DFT results

[a search for hops corrected in HSE06 (with a learned potential, which alone relaxed some or all structures)] pyrochlore Y2Pt2O7, ion: Cu, by: interstitial, directions: 1: copper interstitial migration energy along the most favorable pathway (HSE06) = 2.19 eV
[HSE06 (on a learned potential's structures, which DFT didn't relax again where its forces were small, with any size correction from that potential's own relaxations, and in HSE06's lattice)] La2SiO5 (P21/c), ion: Cu, by: interstitial, directions: 1: copper interstitial migration energy along the most favorable pathway (HSE06) = 0.76 eV
[a search for hops corrected in HSE06 (with a learned potential, which alone relaxed some or all structures)] α-Bi2O3 (P21/c): copper interstitial migration energy along the most favorable pathway (HSE06) = 0.73 eV
[a search for hops corrected in HSE06 (with a learned potential, which alone relaxed some or all structures)] DyAlO3 (Pnma, #62), ion: Cu, by: interstitial, directions: 1: copper interstitial migration energy along the most favorable pathway (HSE06) = 0.57 eV
[HSE06 (on a learned potential's structures, which DFT didn't relax again where its forces were small, with any size correction from that potential's own relaxations, and in HSE06's lattice)] Mg3WO6 (R3, #146), ion: Cu, by: interstitial, directions: 1: copper interstitial migration energy along the most favorable pathway (HSE06) = 1.61 eV
[a search for hops corrected in HSE06 (with a learned potential, which alone relaxed some or all structures)] Mg3Nb6O11 (P-3m1, #164), ion: Cu, by: interstitial, directions: 1 (remark: here with no correction for the supercell's size): copper interstitial migration energy along the most favorable pathway (HSE06) = 1.31 eV
[HSE06 (on a learned potential's structures, which DFT didn't relax again where its forces were small, with any size correction from that potential's own relaxations, and in HSE06's lattice)] Mg2Ge3O8 (R-3m, #166) (remark: here with no correction for the supercell's size): copper interstitial migration energy along the most favorable pathway (HSE06) = 0.85 eV
[a search for hops corrected in HSE06 (with a learned potential, which alone relaxed some or all structures)] La2Pt2O7 (Fd-3m), ion: Cu, by: interstitial, directions: 1: copper interstitial migration energy along the most favorable pathway (HSE06) = 1.62 eV
[a search for hops corrected in HSE06 (with a learned potential, which alone relaxed some or all structures)] CaGaSiN3 (Cc, #9), ion: Cu, by: interstitial, directions: 1 (remark: here with no correction for the supercell's size): copper interstitial migration energy along the most favorable pathway (HSE06) = 0.73 eV
[HSE06 (on a learned potential's structures, which DFT didn't relax again where its forces were small, with any size correction from that potential's own relaxations, and in HSE06's lattice)] Ni2FeSbO6 (R3), ion: Cu, by: interstitial, directions: 1: copper interstitial migration energy along the most favorable pathway (HSE06) = 1.24 eV
[a search for hops corrected in HSE06 (with a learned potential, which alone relaxed some or all structures)] CaCo2O4 (I4_1/a, #88) (remark: here with no correction for the supercell's size): copper interstitial migration energy along the most favorable pathway (HSE06) = 0.56 eV
[a search for hops corrected in HSE06 (with a learned potential, which alone relaxed some or all structures)] Ca3Ga2Te2O12 (I4_1/acd, #142), ion: Cu, by: interstitial, directions: 1: copper interstitial migration energy along the most favorable pathway (HSE06) = 4.02 eV
[HSE06 (on a learned potential's structures, which DFT didn't relax again where its forces were small, with any size correction from that potential's own relaxations, and in HSE06's lattice)] V3(PO4)2 (Cmce) (remark: here with no correction for the supercell's size): copper interstitial migration energy along the most favorable pathway (HSE06) = 1.14 eV
[a search for hops corrected in HSE06 (with a learned potential, which alone relaxed some or all structures)] monoclinic HfO2 (P2_1/c, #14), ion: Cu, by: interstitial, directions: 1: copper interstitial migration energy along the most favorable pathway (HSE06) = 1.86 eV
[a search for hops corrected in HSE06 (with a learned potential, which alone relaxed some or all structures)] MgNiMn3O8 (R-3m, #166): copper interstitial migration energy along the most favorable pathway (HSE06) = 1.49 eV
[HSE06 (on a learned potential's structures, which DFT didn't relax again where its forces were small, with any size correction from that potential's own relaxations, and in HSE06's lattice)] NaBaHfSbO6 (F-43m, #216), ion: Cu, by: interstitial, directions: 1: copper interstitial migration energy along the most favorable pathway (HSE06) = 2.87 eV
[a search for hops corrected in HSE06 (with a learned potential, which alone relaxed some or all structures)] Nd3Si6N11 (P4bm), ion: Cu, by: interstitial, directions: 1: copper interstitial migration energy along the most favorable pathway (HSE06) = 3.55 eV
[a search for hops corrected in HSE06 (with a learned potential, which alone relaxed some or all structures)] pyrochlore Y2Mn2O7, ion: Cu, by: interstitial, directions: 1: copper interstitial migration energy along the most favorable pathway (HSE06) = 2.00 eV
[a search for hops corrected in HSE06 (with a learned potential, which alone relaxed some or all structures)] Ba3Ir2O9 (P-3m1, #164), ion: Cu, by: interstitial, directions: 1: copper interstitial migration energy along the most favorable pathway (HSE06) = 1.88 eV
[HSE06 (on a learned potential's structures, which DFT didn't relax again where its forces were small, with any size correction from that potential's own relaxations, and in HSE06's lattice)] Cs2SnO3 (Cmcm, #63), ion: Cu, by: interstitial, directions: 1 (remark: here with no correction for the supercell's size): copper interstitial migration energy along the most favorable pathway (HSE06) = 0.93 eV
[a search for hops corrected in HSE06 (with a learned potential, which alone relaxed some or all structures)] Dy2Ti2O7 (Fd-3m), ion: Cu, by: interstitial, directions: 1: copper interstitial migration energy along the most favorable pathway (HSE06) = 1.24 eV
[a search for hops corrected in HSE06 (with a learned potential, which alone relaxed some or all structures)] LiCa3ErO5 (C2, #5), ion: Cu, by: interstitial, directions: 1 (remark: here with no correction for the supercell's size): copper interstitial migration energy along the most favorable pathway (HSE06) = 2.76 eV
[a search for hops corrected in HSE06 (with a learned potential, which alone relaxed some or all structures)] ScMoO3 (R-3, #148), ion: Cu, by: interstitial, directions: 1: copper interstitial migration energy along the most favorable pathway (HSE06) = 1.37 eV
[HSE06 (on a learned potential's structures, which DFT didn't relax again where its forces were small, with any size correction from that potential's own relaxations, and in HSE06's lattice)] Sr3Ti2Ta2O12 (Pn-3m), ion: Cu, by: interstitial, directions: 1 (remark: here with no correction for the supercell's size): copper interstitial migration energy along the most favorable pathway (HSE06) = 3.88 eV